Simulation summary

compound  space group  theory  saturation magnetization [T]  spin polarization of the density of states at the Fermi level [%]
Y₄Co₂Cu  Cm  r2SCAN  0.048  -1